First-principles data

(-111) face of monoclinic-phase HfO2 hydroxylated to 2.3 terminal and 2.3 bridging OH nm⁻² with 2.3 coadsorbed H2O nm⁻², O atom (bonded to C, and to Hf of the surface) of intact adsorbed HCOOH, surface coverage 0.76 nm⁻² by r²SCAN on r²SCAN+rVV10 geometries (remark: at best metastable, as a reacted form is lower) → atoms-in-molecules (AIM) charge on O in the ground state -1.26 e, final-state partial charge on O from Bader analysis, including the charge of the core hole -0.73 e, change in adsorbate Bader electron population from the ground state to the core-hole state (overestimates electron transfer) 0.21